Computed values

SrWO4 (P2/c) by mBEEF → hole mass (harmonic mean over directions) 1.971 m_e